DFT results

crystal	system	functional	remark	isotropic ²⁹Si hyperfine coupling a [MHz]	axial ²⁹Si hyperfine coupling b (A∥ = a + 2b) [MHz]
alpha-quartz O₂Si	Mg–Hf defect pair (MgSi–HfSi), charge -1, spin 1/2, about C1 symmetry, nucleus: Si with 4 O at 1.61 to 1.62 Å, 3.14 Å from the atom with the most spin	r2SCAN on HSE06 geometries	HSE06, which gave the structure, may spread the hole too far; the isotropic part lacks core polarization	0.29	-0.41
4H-CSi	C–Si defect pair (Cᵢ–Si_{C}), 4H polytype, charge +1, spin 1/2, on the quasi-cubic site of C, about Cs symmetry, nucleus: Si with 3 C at 1.85 to 1.87 Å and 1 Si at 2.18 Å, 2.93 Å from the atom with the most spin, mean of 2 alike	HSE06	this charge is never the stable one; the isotropic part lacks core polarization	-56.3	-6.10